Simulation summary

triclinic Ga3AlLi4O8 [#1]
functional: r²SCAN
maximum first-shell Al–neighbour separation r_max: 1.773 Å

tetragonal CrNaN2 [#122], +1.6% biaxial strain in the (001) plane
functional: GGA-PBE
atomic volume: 13.7 Å³/atom

B2 cobalt monoaluminide [#221], +2.25% uniaxial strain along [001]
functional: GGA-PBE
calculated band gap E_g: 0.00 eV
experiment: unstrained CoAl (Pm-3m): band gap 0 eV (metallic, no gap)

trigonal AlInAsSb [#156]
functional: PBE+D3(BJ)
atomic volume: 29.0 Å³/atom

rhombohedral Al6GaN7 [#160]
functional: r²SCAN
conduction-band effective mass: 0.39 mₑ

monoclinic Sn2PbBaO6 [#8]
functional: GGA-PBEsol
remark: doubtful: it relaxed to a cell whose proportions differ from the given one's by over 8%
atomic volume: 13.8 Å³/atom

monoclinic manganous bromide (MnBr2) [#12], at 1.5 GPa
functional: HSE
maximum site-projected spin moment: 4.529 μB
experiment: MnBr2 (trigonal, P-3m1) at ambient pressure: ordered moment 5 μB (for Mn, 1.35 K)

trigonal SnVSe4 [#164], +1.5% uniaxial strain along [11-20], other dimensions held
functional: PBE+D3(BJ)
mean NN distance: 2.611 Å
minimum first-shell distance around Sn: 2.682 Å
maximum first-shell Sn–neighbour separation r_max: 2.693 Å

orthorhombic Zn2Mg2TeSe3 [#42], +0.75% biaxial strain in the (001) plane
functional: SevenNet-0 (machine-learned potential)
strain energy: 0.464 meV/atom
average of the two in-plane principal stresses (tension taken as positive): 0.369 GPa

rhombohedral HfZrO4 [#166]
functional: LDA
atomic volume: 10.5 Å³/atom

tetragonal MgKSb [#129]
functional: GW (G₀W₀@PBE)
calculated band gap E_g: 1.96 eV

MgSnAl4O8 [F-43m]
functional: SevenNet-l3i5 (machine-learned potential)
G_H: 29.95 GPa
polycrystalline Young's modulus (Hill): 84.74 GPa
C11: 219.3 GPa
C12: 139.4 GPa
C44: 24.67 GPa
Poisson's ratio ν_H in the Hill approximation: 0.415